Computed values

| formula | system | functional | remark | ⁶⁷Zn quadrupolar coupling constant C_Q [MHz] |
|---|---|---|---|---|
| amorphous Ga-Zn oxide (Ga:Zn = 1:5) | Zn atom (bonded to 3 O; to 4 O without the defect; 1.92 Å from the defect) at an O vacancy (charge 0; the missing O was bonded to 4 Zn; nearest metals Zn at 1.6 Å, Zn at 1.7 Å, Zn at 1.7 Å, Zn at 1.9 Å and Zn at 3.7 Å) | LAK on r²SCAN geometries | such values missed their lab check; a learned potential made the glass | 20.5 |
| amorphous mixed oxide of indium, gallium and zinc in the atomic proportions 1:2:1 | Zn atom (bonded to 4 O; 3.03 Å from the defect) at an O vacancy holding one H (charge +1; as H on metal; the missing O was bonded to 3 In and 1 Ga; nearest metals In at 1.9 Å, In at 2.5 Å, In at 2.6 Å, Ga at 2.7 Å and Zn at 3.0 Å) | LAK on r²SCAN geometries | such values missed their lab check; a learned potential made the glass; includes a lasting rearrangement of the glass | 15.3 |